Relaxed structures from a DFT study of the reaction Si(SiH3)4(g) → Si(SiH3)3* + SiH3* (dissociative adsorption; the two halves go to facing atoms of two dimer rows) at whichever two nearby dimer atoms give the lowest path (bare Si and bare Si) on clean Si(001)-2×1

They can include metastable forms and reference structures, such as a clean host or a free molecule. Learned potentials proposed many of the starting structures, and made any amorphous part.

A slab (H44Si117), relaxed in r2SCAN+rVV10 with the first 64 atoms held:
161
Lattice="15.3748 0 0 0 15.3748 0 0 0 27.5" pbc="T T F"
H 1.922 0.789 6
H 5.766 0.789 6
H 9.609 0.789 6
H 13.453 0.789 6
H 1.922 3.055 6
H 5.766 3.055 6
H 9.609 3.055 6
H 13.453 3.055 6
H 1.922 4.633 6
H 5.766 4.633 6
H 9.609 4.633 6
H 13.453 4.633 6
H 1.922 6.899 6
H 5.766 6.899 6
H 9.609 6.899 6
H 13.453 6.899 6
H 1.922 8.476 6
H 5.766 8.476 6
H 9.609 8.476 6
H 13.453 8.476 6
H 1.922 10.742 6
H 5.766 10.742 6
H 9.609 10.742 6
H 13.453 10.742 6
H 1.922 12.32 6
H 5.766 12.32 6
H 9.609 12.32 6
H 13.453 12.32 6
H 1.922 14.586 6
H 5.766 14.586 6
H 9.609 14.586 6
H 13.453 14.586 6
Si 1.922 1.922 6.968
Si 5.766 1.922 6.968
Si 9.609 1.922 6.968
Si 13.453 1.922 6.968
Si 1.922 5.766 6.968
Si 5.766 5.766 6.968
Si 9.609 5.766 6.968
Si 13.453 5.766 6.968
Si 1.922 9.609 6.968
Si 5.766 9.609 6.968
Si 9.609 9.609 6.968
Si 13.453 9.609 6.968
Si 1.922 13.453 6.968
Si 5.766 13.453 6.968
Si 9.609 13.453 6.968
Si 13.453 13.453 6.968
Si 0 1.922 8.327
Si 3.844 1.922 8.327
Si 7.687 1.922 8.327
Si 11.531 1.922 8.327
Si 0 5.766 8.327
Si 3.844 5.766 8.327
Si 7.687 5.766 8.327
Si 11.531 5.766 8.327
Si 0 9.609 8.327
Si 3.844 9.609 8.327
Si 7.687 9.609 8.327
Si 11.531 9.609 8.327
Si 0 13.453 8.327
Si 3.844 13.453 8.327
Si 7.687 13.453 8.327
Si 11.531 13.453 8.327
Si 3.86 0 9.686
Si 7.622 0 9.684
Si 11.546 0 9.686
Si 15.313 0 9.683
Si 3.903 3.844 9.684
Si 7.669 3.844 9.687
Si 11.596 3.843 9.681
Si 15.359 3.842 9.684
Si 3.859 7.687 9.685
Si 7.623 7.687 9.681
Si 11.552 7.687 9.681
Si 15.313 7.687 9.68
Si 3.903 11.531 9.684
Si 7.669 11.531 9.687
Si 11.597 11.531 9.681
Si 15.359 11.532 9.684
Si 1.892 0 10.944
Si 9.575 0 10.944
Si 1.948 3.844 10.944
Si 9.642 3.843 10.939
Si 1.89 7.687 10.94
Si 9.583 7.687 10.93
Si 1.948 11.531 10.945
Si 9.642 11.532 10.939
Si 5.736 0 11.146
Si 13.425 0 11.14
Si 5.79 3.843 11.143
Si 13.483 3.845 11.139
Si 5.737 7.687 11.14
Si 13.427 7.687 11.138
Si 5.79 11.532 11.143
Si 13.483 11.53 11.139
Si 1.921 1.922 12.271
Si 9.61 1.924 12.272
Si 1.921 5.764 12.264
Si 9.616 5.77 12.259
Si 1.922 9.61 12.264
Si 9.617 9.604 12.258
Si 1.921 13.453 12.272
Si 9.61 13.451 12.272
Si 13.456 1.923 12.548
Si 5.757 5.766 12.549
Si 13.465 5.766 12.546
Si 5.757 9.609 12.55
Si 13.465 9.608 12.546
Si 13.456 13.452 12.547
Si 5.763 1.922 12.557
Si 5.763 13.453 12.556
Si 0.105 1.818 13.804
Si 7.793 1.817 13.809
Si 3.734 2.03 13.811
Si 11.43 2.032 13.802
Si 3.717 5.671 13.783
Si 11.435 5.659 13.795
Si 0.112 5.887 13.806
Si 7.795 5.865 13.782
Si 0.113 9.486 13.806
Si 7.796 9.509 13.781
Si 3.717 9.704 13.784
Si 11.435 9.718 13.794
Si 3.735 13.346 13.812
Si 11.43 13.344 13.802
Si 0.104 13.556 13.805
Si 7.793 13.556 13.809
Si 2.843 0.001 14.542
Si 10.554 0 14.539
Si 8.681 3.846 14.541
Si 0.987 3.854 14.526
Si 10.562 7.688 14.533
Si 0.986 11.52 14.526
Si 8.682 11.528 14.541
Si 2.925 7.688 14.704
Si 3.209 3.859 15.248
Si 8.319 7.687 15.22
Si 3.207 11.517 15.247
Si 0.617 0 15.261
Si 8.329 -0.001 15.259
Si 10.91 3.849 15.262
Si 0.601 7.687 15.31
Si 10.912 11.527 15.261
H 3.852 7.68 16.165
H 6.131 5.414 16.328
H 6.117 9.965 16.301
Si 6.554 5.657 17.732
Si 3.514 7.696 17.696
Si 6.546 9.74 17.707
H 8.031 5.572 17.837
H 8.024 9.831 17.803
H 2.713 6.473 17.923
H 2.716 8.925 17.9
Si 5.704 7.702 18.498
H 5.933 10.803 18.55
H 5.94 4.604 18.586
Si 5.551 7.718 20.835
H 4.824 6.51 21.302
H 4.822 8.931 21.284
H 6.912 7.723 21.428

A slab (H44Si117), relaxed in r2SCAN+rVV10 with the first 64 atoms held:
161
Lattice="15.3748 0 0 0 15.3748 0 0 0 27.5" pbc="T T F"
H 1.922 0.789 6
H 5.766 0.789 6
H 9.609 0.789 6
H 13.453 0.789 6
H 1.922 3.055 6
H 5.766 3.055 6
H 9.609 3.055 6
H 13.453 3.055 6
H 1.922 4.633 6
H 5.766 4.633 6
H 9.609 4.633 6
H 13.453 4.633 6
H 1.922 6.899 6
H 5.766 6.899 6
H 9.609 6.899 6
H 13.453 6.899 6
H 1.922 8.476 6
H 5.766 8.476 6
H 9.609 8.476 6
H 13.453 8.476 6
H 1.922 10.742 6
H 5.766 10.742 6
H 9.609 10.742 6
H 13.453 10.742 6
H 1.922 12.32 6
H 5.766 12.32 6
H 9.609 12.32 6
H 13.453 12.32 6
H 1.922 14.586 6
H 5.766 14.586 6
H 9.609 14.586 6
H 13.453 14.586 6
Si 1.922 1.922 6.968
Si 5.766 1.922 6.968
Si 9.609 1.922 6.968
Si 13.453 1.922 6.968
Si 1.922 5.766 6.968
Si 5.766 5.766 6.968
Si 9.609 5.766 6.968
Si 13.453 5.766 6.968
Si 1.922 9.609 6.968
Si 5.766 9.609 6.968
Si 9.609 9.609 6.968
Si 13.453 9.609 6.968
Si 1.922 13.453 6.968
Si 5.766 13.453 6.968
Si 9.609 13.453 6.968
Si 13.453 13.453 6.968
Si 0 1.922 8.327
Si 3.844 1.922 8.327
Si 7.687 1.922 8.327
Si 11.531 1.922 8.327
Si 0 5.766 8.327
Si 3.844 5.766 8.327
Si 7.687 5.766 8.327
Si 11.531 5.766 8.327
Si 0 9.609 8.327
Si 3.844 9.609 8.327
Si 7.687 9.609 8.327
Si 11.531 9.609 8.327
Si 0 13.453 8.327
Si 3.844 13.453 8.327
Si 7.687 13.453 8.327
Si 11.531 13.453 8.327
Si 3.863 0.001 9.689
Si 7.63 0.002 9.689
Si 11.543 0.002 9.692
Si 15.309 0 9.684
Si 3.904 3.841 9.677
Si 7.666 3.839 9.678
Si 11.595 3.84 9.678
Si 15.358 3.843 9.684
Si 3.86 7.688 9.683
Si 7.629 7.69 9.681
Si 11.555 7.692 9.679
Si 15.313 7.689 9.681
Si 3.906 11.532 9.679
Si 7.675 11.53 9.688
Si 11.591 11.53 9.686
Si 15.354 11.53 9.688
Si 1.89 -0.001 10.942
Si 1.953 3.843 10.939
Si 9.635 3.827 10.924
Si 1.892 7.687 10.941
Si 9.59 7.698 10.932
Si 1.952 11.532 10.939
Si 9.579 0.008 10.964
Si 9.641 11.525 10.955
Si 5.742 0.003 11.149
Si 13.422 0.001 11.146
Si 5.787 3.834 11.13
Si 13.482 3.841 11.137
Si 5.738 7.687 11.134
Si 13.429 7.694 11.139
Si 5.791 11.537 11.135
Si 13.476 11.53 11.15
Si 9.618 5.759 12.206
Si 1.921 1.922 12.268
Si 9.608 1.934 12.295
Si 1.924 5.764 12.269
Si 1.921 9.611 12.267
Si 9.623 9.601 12.287
Si 1.923 13.452 12.27
Si 9.611 13.45 12.277
Si 5.759 5.755 12.525
Si 13.454 5.769 12.533
Si 5.756 9.614 12.534
Si 5.772 1.927 12.561
Si 13.446 1.925 12.554
Si 13.446 9.608 12.565
Si 5.768 13.452 12.553
Si 13.449 13.454 12.557
Si 11.403 5.644 13.728
Si 7.816 5.836 13.701
Si 0.103 1.813 13.802
Si 7.801 1.839 13.825
Si 3.738 2.029 13.802
Si 11.429 2.059 13.828
Si 3.745 5.655 13.802
Si 0.102 5.868 13.798
Si 0.108 9.504 13.805
Si 7.775 9.518 13.785
Si 3.738 9.719 13.801
Si 11.418 9.707 13.835
Si 3.74 13.343 13.805
Si 11.421 13.356 13.814
Si 0.107 13.556 13.806
Si 7.795 13.555 13.81
Si 2.855 -0.001 14.537
Si 10.545 0.023 14.541
Si 0.988 3.841 14.537
Si 2.864 7.685 14.536
Si 0.999 11.53 14.541
Si 8.672 11.524 14.556
Si 8.636 3.868 14.686
Si 10.615 7.651 14.656
Si 8.288 7.651 15.145
Si 8.323 0.004 15.249
Si 0.631 -0.001 15.261
Si 3.215 3.843 15.263
Si 10.953 3.897 15.286
Si 0.636 7.683 15.254
Si 3.227 11.529 15.271
Si 10.897 11.537 15.27
H 11.185 7.102 16.273
H 8.053 4.017 16.37
H 6.092 5.426 16.498
Si 7.245 4.967 17.309
H 5.819 8.184 17.293
H 7.668 9.756 17.561
Si 10.619 7.438 17.69
H 10.62 8.923 17.714
Si 7.002 8.55 18.116
H 6.802 3.981 18.329
Si 8.467 6.72 18.252
H 11.703 6.922 18.569
H 6.526 8.886 19.49
Si 8.749 6.08 20.516
H 9.574 4.848 20.621
H 7.42 5.82 21.128
H 9.422 7.165 21.277

A slab (H44Si117), relaxed in r2SCAN+rVV10 with the first 64 atoms held:
161
Lattice="15.3748 0 0 0 15.3748 0 0 0 27.5" pbc="T T F"
H 1.922 0.789 6
H 5.766 0.789 6
H 9.609 0.789 6
H 13.453 0.789 6
H 1.922 3.055 6
H 5.766 3.055 6
H 9.609 3.055 6
H 13.453 3.055 6
H 1.922 4.633 6
H 5.766 4.633 6
H 9.609 4.633 6
H 13.453 4.633 6
H 1.922 6.899 6
H 5.766 6.899 6
H 9.609 6.899 6
H 13.453 6.899 6
H 1.922 8.476 6
H 5.766 8.476 6
H 9.609 8.476 6
H 13.453 8.476 6
H 1.922 10.742 6
H 5.766 10.742 6
H 9.609 10.742 6
H 13.453 10.742 6
H 1.922 12.32 6
H 5.766 12.32 6
H 9.609 12.32 6
H 13.453 12.32 6
H 1.922 14.586 6
H 5.766 14.586 6
H 9.609 14.586 6
H 13.453 14.586 6
Si 1.922 1.922 6.968
Si 5.766 1.922 6.968
Si 9.609 1.922 6.968
Si 13.453 1.922 6.968
Si 1.922 5.766 6.968
Si 5.766 5.766 6.968
Si 9.609 5.766 6.968
Si 13.453 5.766 6.968
Si 1.922 9.609 6.968
Si 5.766 9.609 6.968
Si 9.609 9.609 6.968
Si 13.453 9.609 6.968
Si 1.922 13.453 6.968
Si 5.766 13.453 6.968
Si 9.609 13.453 6.968
Si 13.453 13.453 6.968
Si 0 1.922 8.327
Si 3.844 1.922 8.327
Si 7.687 1.922 8.327
Si 11.531 1.922 8.327
Si 0 5.766 8.327
Si 3.844 5.766 8.327
Si 7.687 5.766 8.327
Si 11.531 5.766 8.327
Si 0 9.609 8.327
Si 3.844 9.609 8.327
Si 7.687 9.609 8.327
Si 11.531 9.609 8.327
Si 0 13.453 8.327
Si 3.844 13.453 8.327
Si 7.687 13.453 8.327
Si 11.531 13.453 8.327
Si 3.863 -0.001 9.688
Si 7.629 -0.001 9.689
Si 11.543 -0.001 9.69
Si 15.308 0 9.683
Si 3.909 3.844 9.683
Si 7.673 3.845 9.688
Si 11.589 3.845 9.687
Si 15.355 3.844 9.687
Si 3.86 7.686 9.683
Si 7.626 7.685 9.679
Si 11.554 7.682 9.678
Si 15.313 7.686 9.68
Si 3.906 11.533 9.68
Si 7.667 11.535 9.68
Si 11.594 11.534 9.679
Si 15.359 11.532 9.684
Si 1.89 0 10.939
Si 1.953 3.843 10.94
Si 1.891 7.687 10.939
Si 9.587 7.674 10.926
Si 1.954 11.531 10.94
Si 9.635 11.543 10.928
Si 9.636 3.85 10.956
Si 9.58 15.368 10.961
Si 5.742 0 11.149
Si 5.795 3.847 11.145
Si 13.477 3.844 11.145
Si 5.737 7.686 11.136
Si 13.428 7.683 11.135
Si 5.79 11.538 11.136
Si 13.481 11.532 11.136
Si 13.421 15.373 11.145
Si 9.616 9.607 12.207
Si 1.921 1.921 12.268
Si 9.61 1.924 12.276
Si 1.921 5.765 12.267
Si 9.608 5.773 12.286
Si 1.922 9.609 12.267
Si 9.607 13.442 12.291
Si 1.921 13.454 12.268
Si 5.766 9.613 12.531
Si 13.45 9.606 12.533
Si 5.768 1.925 12.555
Si 13.448 1.921 12.553
Si 5.771 5.77 12.553
Si 13.447 5.767 12.554
Si 13.445 13.449 12.552
Si 5.772 13.451 12.56
Si 7.823 9.513 13.715
Si 11.4 9.715 13.731
Si 0.104 1.812 13.803
Si 7.796 1.832 13.809
Si 3.737 2.03 13.804
Si 11.422 2.023 13.812
Si 3.738 5.66 13.802
Si 11.415 5.669 13.809
Si 0.104 5.871 13.801
Si 7.789 5.9 13.825
Si 0.099 9.502 13.797
Si 3.744 9.716 13.8
Si 3.738 13.348 13.803
Si 11.427 13.323 13.825
Si 7.802 13.546 13.822
Si 0.103 13.558 13.801
Si 2.849 0.001 14.535
Si 0.988 3.842 14.536
Si 8.676 3.868 14.547
Si 2.855 7.69 14.537
Si 0.986 11.529 14.535
Si 10.545 15.359 14.542
Si 10.607 7.712 14.654
Si 8.624 11.505 14.657
Si 8.324 0.005 15.248
Si 8.296 7.754 15.245
Si 3.212 3.845 15.26
Si 10.9 3.85 15.258
Si 0.625 7.688 15.258
Si 3.213 11.53 15.257
Si 10.931 11.48 15.266
Si 0.625 15.372 15.264
H 11.413 7.809 16.244
H 7.817 11.112 16.214
H 12.553 9.436 17.602
Si 11.444 8.459 17.66
Si 8.26 11.095 17.705
H 8.965 12.374 17.934
H 8.498 6.147 18.148
H 6.592 7.677 18.275
Si 9.387 9.195 18.446
H 6.935 11.108 18.385
H 11.833 7.277 18.473
Si 7.949 7.369 18.784
H 7.865 7.131 20.254
H 11.01 11.09 20.445
Si 10.066 9.952 20.579
H 10.733 8.851 21.321
H 8.877 10.403 21.348

A slab (H44Si117), relaxed in r2SCAN+rVV10 with the first 64 atoms held:
161
Lattice="15.3748 0 0 0 15.3748 0 0 0 27.5" pbc="T T F"
H 1.922 0.789 6
H 5.766 0.789 6
H 9.609 0.789 6
H 13.453 0.789 6
H 1.922 3.055 6
H 5.766 3.055 6
H 9.609 3.055 6
H 13.453 3.055 6
H 1.922 4.633 6
H 5.766 4.633 6
H 9.609 4.633 6
H 13.453 4.633 6
H 1.922 6.899 6
H 5.766 6.899 6
H 9.609 6.899 6
H 13.453 6.899 6
H 1.922 8.476 6
H 5.766 8.476 6
H 9.609 8.476 6
H 13.453 8.476 6
H 1.922 10.742 6
H 5.766 10.742 6
H 9.609 10.742 6
H 13.453 10.742 6
H 1.922 12.32 6
H 5.766 12.32 6
H 9.609 12.32 6
H 13.453 12.32 6
H 1.922 14.586 6
H 5.766 14.586 6
H 9.609 14.586 6
H 13.453 14.586 6
Si 1.922 1.922 6.968
Si 5.766 1.922 6.968
Si 9.609 1.922 6.968
Si 13.453 1.922 6.968
Si 1.922 5.766 6.968
Si 5.766 5.766 6.968
Si 9.609 5.766 6.968
Si 13.453 5.766 6.968
Si 1.922 9.609 6.968
Si 5.766 9.609 6.968
Si 9.609 9.609 6.968
Si 13.453 9.609 6.968
Si 1.922 13.453 6.968
Si 5.766 13.453 6.968
Si 9.609 13.453 6.968
Si 13.453 13.453 6.968
Si 0 1.922 8.327
Si 3.844 1.922 8.327
Si 7.687 1.922 8.327
Si 11.531 1.922 8.327
Si 0 5.766 8.327
Si 3.844 5.766 8.327
Si 7.687 5.766 8.327
Si 11.531 5.766 8.327
Si 0 9.609 8.327
Si 3.844 9.609 8.327
Si 7.687 9.609 8.327
Si 11.531 9.609 8.327
Si 0 13.453 8.327
Si 3.844 13.453 8.327
Si 7.687 13.453 8.327
Si 11.531 13.453 8.327
Si 3.87 0 9.691
Si 7.635 0.001 9.691
Si 11.546 0.005 9.69
Si 15.316 0.004 9.682
Si 3.892 3.84 9.674
Si 7.671 3.838 9.678
Si 11.596 3.842 9.684
Si 15.346 3.841 9.687
Si 3.865 7.69 9.682
Si 7.642 7.691 9.679
Si 11.574 7.689 9.671
Si 15.32 7.687 9.678
Si 3.897 11.532 9.682
Si 7.66 11.531 9.683
Si 11.575 11.527 9.695
Si 15.352 11.53 9.69
Si 1.896 0 10.941
Si 1.939 3.839 10.938
Si 9.638 3.831 10.936
Si 1.895 7.687 10.937
Si 9.615 7.693 10.917
Si 1.944 11.528 10.949
Si 9.588 0.013 10.966
Si 9.613 11.524 10.961
Si 13.427 0.017 11.14
Si 5.782 3.824 11.112
Si 5.751 7.701 11.127
Si 13.441 7.678 11.14
Si 5.781 11.541 11.137
Si 13.468 11.523 11.149
Si 13.475 3.853 11.159
Si 5.75 15.368 11.155
Si 9.665 5.768 12.204
Si 1.918 1.921 12.27
Si 9.601 1.937 12.309
Si 1.908 5.761 12.254
Si 1.922 9.604 12.271
Si 9.586 9.59 12.27
Si 1.921 13.456 12.269
Si 9.544 13.454 12.277
Si 5.743 5.753 12.482
Si 5.769 9.62 12.542
Si 13.47 13.462 12.532
Si 5.763 1.925 12.553
Si 13.44 1.931 12.573
Si 13.451 5.775 12.576
Si 13.476 9.593 12.556
Si 5.781 13.448 12.571
Si 7.807 5.781 13.63
Si 3.728 5.653 13.736
Si 0.107 1.824 13.812
Si 7.779 1.834 13.83
Si 3.736 2.032 13.803
Si 11.386 5.696 13.782
Si 0.121 5.89 13.825
Si 0.129 9.47 13.829
Si 11.424 9.549 13.782
Si 3.736 9.711 13.774
Si 7.798 9.668 13.793
Si 3.74 13.349 13.8
Si 7.804 13.46 13.847
Si 11.434 13.477 13.769
Si 0.11 13.563 13.807
Si 11.417 2.074 13.855
Si 2.854 0.002 14.54
Si 10.45 0.073 14.543
Si 1.001 3.856 14.537
Si 0.984 11.521 14.524
Si 10.43 11.521 14.544
Si 8.63 3.856 14.678
Si 2.977 7.675 14.655
Si 8.362 7.666 14.918
Si 10.78 7.631 15.004
Si 3.238 3.867 15.239
Si 3.204 11.524 15.231
Si 8.229 11.537 15.205
Si 8.247 15.354 15.237
Si 0.631 0.004 15.265
Si 10.93 3.907 15.301
Si 0.669 7.677 15.336
H 4.075 7.353 16.154
H 7.667 4.127 16.269
H 5.009 9.448 16.899
Si 7.308 7.262 16.977
H 12.989 6.809 17.105
Si 5.082 7.988 17.149
Si 11.696 7.538 17.16
Si 7.523 4.998 17.552
H 11.931 8.904 17.697
H 10.778 6.821 18.087
H 6.335 4.415 18.224
H 8.759 4.712 18.316
H 9.342 9.334 18.294
H 4.512 7.666 18.482
Si 8.165 8.561 18.755
H 7.106 9.506 19.197
H 8.541 7.697 19.902

A slab (H44Si117), relaxed in r2SCAN+rVV10 with the first 64 atoms held:
161
Lattice="15.3748 0 0 0 15.3748 0 0 0 27.5" pbc="T T F"
H 1.922 0.789 6
H 5.766 0.789 6
H 9.609 0.789 6
H 13.453 0.789 6
H 1.922 3.055 6
H 5.766 3.055 6
H 9.609 3.055 6
H 13.453 3.055 6
H 1.922 4.633 6
H 5.766 4.633 6
H 9.609 4.633 6
H 13.453 4.633 6
H 1.922 6.899 6
H 5.766 6.899 6
H 9.609 6.899 6
H 13.453 6.899 6
H 1.922 8.476 6
H 5.766 8.476 6
H 9.609 8.476 6
H 13.453 8.476 6
H 1.922 10.742 6
H 5.766 10.742 6
H 9.609 10.742 6
H 13.453 10.742 6
H 1.922 12.32 6
H 5.766 12.32 6
H 9.609 12.32 6
H 13.453 12.32 6
H 1.922 14.586 6
H 5.766 14.586 6
H 9.609 14.586 6
H 13.453 14.586 6
Si 1.922 1.922 6.968
Si 5.766 1.922 6.968
Si 9.609 1.922 6.968
Si 13.453 1.922 6.968
Si 1.922 5.766 6.968
Si 5.766 5.766 6.968
Si 9.609 5.766 6.968
Si 13.453 5.766 6.968
Si 1.922 9.609 6.968
Si 5.766 9.609 6.968
Si 9.609 9.609 6.968
Si 13.453 9.609 6.968
Si 1.922 13.453 6.968
Si 5.766 13.453 6.968
Si 9.609 13.453 6.968
Si 13.453 13.453 6.968
Si 0 1.922 8.327
Si 3.844 1.922 8.327
Si 7.687 1.922 8.327
Si 11.531 1.922 8.327
Si 0 5.766 8.327
Si 3.844 5.766 8.327
Si 7.687 5.766 8.327
Si 11.531 5.766 8.327
Si 0 9.609 8.327
Si 3.844 9.609 8.327
Si 7.687 9.609 8.327
Si 11.531 9.609 8.327
Si 0 13.453 8.327
Si 3.844 13.453 8.327
Si 7.687 13.453 8.327
Si 11.531 13.453 8.327
Si 3.862 0.001 9.689
Si 7.629 0.002 9.687
Si 11.542 0.002 9.693
Si 15.308 0.002 9.684
Si 3.896 3.84 9.676
Si 7.673 3.838 9.678
Si 11.598 3.841 9.683
Si 15.35 3.841 9.684
Si 3.856 7.689 9.68
Si 7.635 7.689 9.674
Si 11.568 7.691 9.676
Si 15.311 7.689 9.681
Si 3.899 11.532 9.683
Si 7.673 11.532 9.686
Si 11.587 11.527 9.695
Si 15.351 11.53 9.689
Si 1.89 0 10.942
Si 1.942 3.839 10.936
Si 9.639 3.829 10.934
Si 1.889 7.688 10.939
Si 9.6 7.695 10.917
Si 1.945 11.528 10.945
Si 9.576 0.008 10.963
Si 9.629 11.525 10.964
Si 5.743 0.002 11.147
Si 13.422 0.007 11.15
Si 5.788 3.825 11.116
Si 5.744 7.693 11.117
Si 13.434 7.687 11.15
Si 5.792 11.544 11.132
Si 13.481 3.852 11.153
Si 13.477 11.522 11.159
Si 9.673 5.768 12.203
Si 1.92 1.922 12.269
Si 9.611 1.931 12.3
Si 1.911 5.759 12.252
Si 1.921 9.607 12.271
Si 9.641 9.59 12.272
Si 1.919 13.453 12.267
Si 9.608 13.454 12.284
Si 5.75 5.755 12.489
Si 5.751 9.615 12.524
Si 5.77 1.925 12.558
Si 13.447 1.931 12.563
Si 13.456 5.773 12.568
Si 13.457 9.598 12.578
Si 5.769 13.456 12.557
Si 13.455 13.456 12.554
Si 7.82 5.78 13.635
Si 3.731 5.653 13.737
Si 0.109 1.824 13.81
Si 7.797 1.831 13.825
Si 3.74 2.036 13.802
Si 11.427 2.063 13.839
Si 11.398 5.696 13.779
Si 0.123 5.888 13.822
Si 0.125 9.477 13.828
Si 7.783 9.576 13.762
Si 3.734 9.714 13.777
Si 11.405 9.65 13.816
Si 3.736 13.35 13.799
Si 11.427 13.368 13.811
Si 0.109 13.556 13.806
Si 7.792 13.577 13.824
Si 2.855 0.006 14.537
Si 10.549 0.028 14.549
Si 1.003 3.856 14.538
Si 0.994 11.52 14.529
Si 2.971 7.674 14.644
Si 8.716 11.567 14.553
Si 8.653 3.851 14.669
Si 8.435 7.638 14.944
Si 10.855 7.659 14.986
Si 3.241 3.868 15.242
Si 3.219 11.526 15.242
Si 10.927 11.519 15.226
Si 0.634 0.002 15.259
Si 8.325 0.016 15.269
Si 10.948 3.898 15.296
Si 0.671 7.679 15.327
H 4.12 7.353 16.142
H 7.683 4.102 16.266
H 5.052 9.428 16.936
Si 7.344 7.237 16.988
H 12.988 6.755 17.136
Si 11.701 7.496 17.167
Si 5.117 7.962 17.155
Si 7.527 4.965 17.55
H 11.921 8.837 17.765
H 10.745 6.751 18.032
H 6.314 4.402 18.194
H 8.741 4.659 18.342
H 9.253 9.435 18.253
H 4.55 7.62 18.484
Si 8.212 8.515 18.775
H 7.109 9.322 19.361
H 8.78 7.646 19.834

A slab (H44Si117), relaxed in r2SCAN+rVV10 with the first 64 atoms held:
161
Lattice="15.3748 0 0 0 15.3748 0 0 0 27.5" pbc="T T F"
H 1.922 0.789 6
H 5.766 0.789 6
H 9.609 0.789 6
H 13.453 0.789 6
H 1.922 3.055 6
H 5.766 3.055 6
H 9.609 3.055 6
H 13.453 3.055 6
H 1.922 4.633 6
H 5.766 4.633 6
H 9.609 4.633 6
H 13.453 4.633 6
H 1.922 6.899 6
H 5.766 6.899 6
H 9.609 6.899 6
H 13.453 6.899 6
H 1.922 8.476 6
H 5.766 8.476 6
H 9.609 8.476 6
H 13.453 8.476 6
H 1.922 10.742 6
H 5.766 10.742 6
H 9.609 10.742 6
H 13.453 10.742 6
H 1.922 12.32 6
H 5.766 12.32 6
H 9.609 12.32 6
H 13.453 12.32 6
H 1.922 14.586 6
H 5.766 14.586 6
H 9.609 14.586 6
H 13.453 14.586 6
Si 1.922 1.922 6.968
Si 5.766 1.922 6.968
Si 9.609 1.922 6.968
Si 13.453 1.922 6.968
Si 1.922 5.766 6.968
Si 5.766 5.766 6.968
Si 9.609 5.766 6.968
Si 13.453 5.766 6.968
Si 1.922 9.609 6.968
Si 5.766 9.609 6.968
Si 9.609 9.609 6.968
Si 13.453 9.609 6.968
Si 1.922 13.453 6.968
Si 5.766 13.453 6.968
Si 9.609 13.453 6.968
Si 13.453 13.453 6.968
Si 0 1.922 8.327
Si 3.844 1.922 8.327
Si 7.687 1.922 8.327
Si 11.531 1.922 8.327
Si 0 5.766 8.327
Si 3.844 5.766 8.327
Si 7.687 5.766 8.327
Si 11.531 5.766 8.327
Si 0 9.609 8.327
Si 3.844 9.609 8.327
Si 7.687 9.609 8.327
Si 11.531 9.609 8.327
Si 0 13.453 8.327
Si 3.844 13.453 8.327
Si 7.687 13.453 8.327
Si 11.531 13.453 8.327
Si 7.64 0.002 9.678
Si 11.553 0.001 9.689
Si 3.89 3.841 9.677
Si 7.66 3.847 9.685
Si 11.585 3.846 9.687
Si 15.353 3.843 9.689
Si 3.848 7.692 9.69
Si 7.634 7.686 9.672
Si 11.556 7.688 9.681
Si 15.313 7.689 9.685
Si 3.896 11.533 9.673
Si 7.682 11.526 9.691
Si 11.593 11.529 9.685
Si 15.351 11.53 9.682
Si 3.871 15.372 9.685
Si 15.322 15.373 9.687
Si 1.943 3.846 10.95
Si 9.626 3.85 10.95
Si 9.591 7.707 10.933
Si 1.94 11.51 10.935
Si 1.878 7.684 10.967
Si 9.654 11.535 10.967
Si 1.906 15.367 10.95
Si 9.588 15.373 10.95
Si 5.757 0.005 11.128
Si 13.434 0 11.145
Si 5.774 3.838 11.127
Si 13.472 3.844 11.145
Si 5.747 7.676 11.112
Si 13.427 7.686 11.143
Si 5.782 11.543 11.113
Si 13.479 11.532 11.143
Si 1.926 1.914 12.273
Si 9.606 1.93 12.275
Si 1.927 5.755 12.282
Si 9.601 5.793 12.256
Si 1.919 9.621 12.291
Si 9.613 9.596 12.288
Si 1.93 13.425 12.257
Si 9.602 13.462 12.283
Si 5.764 1.922 12.541
Si 5.704 5.757 12.523
Si 5.764 9.609 12.482
Si 5.825 13.461 12.524
Si 13.453 1.922 12.558
Si 13.454 5.767 12.553
Si 13.454 9.609 12.551
Si 13.454 13.452 12.553
Si 7.736 5.824 13.731
Si 3.76 9.54 13.724
Si 7.771 9.678 13.718
Si 3.794 13.396 13.735
Si 0.114 1.817 13.802
Si 7.781 1.809 13.806
Si 3.747 2.033 13.807
Si 11.419 2.028 13.805
Si 3.699 5.711 13.804
Si 11.409 5.69 13.798
Si 0.105 5.861 13.806
Si 0.085 9.469 13.839
Si 11.447 9.749 13.837
Si 11.427 13.359 13.805
Si 0.123 13.529 13.797
Si 7.831 13.506 13.806
Si 2.861 0.008 14.535
Si 1.007 3.847 14.532
Si 8.668 3.836 14.531
Si 10.523 15.373 14.53
Si 10.653 7.734 14.627
Si 0.877 11.485 14.63
Si 3.08 7.662 14.979
Si 8.269 7.762 14.967
Si 3.26 11.459 14.972
Si 8.446 11.553 14.979
Si 3.229 3.86 15.235
Si 10.886 3.862 15.236
Si 0.642 15.359 15.235
Si 8.302 15.358 15.235
Si 0.657 7.658 15.258
Si 10.868 11.561 15.25
H 3.721 7.697 16.329
H 7.809 11.504 16.329
H 6.015 6.623 16.685
H 5.507 12.576 16.747
Si 6.965 7.743 16.943
Si 4.544 11.456 16.961
Si 5.714 9.572 17.794
H 7.786 7.349 18.125
H 3.709 11.823 18.141
H 2.722 8.746 18.562
H 8.445 10.956 18.769
Si 4.08 8.504 19.114
H 4.322 7.04 19.178
Si 7.147 10.558 19.371
H 6.5 11.759 19.96
H 4.13 9.058 20.493
H 7.408 9.576 20.455
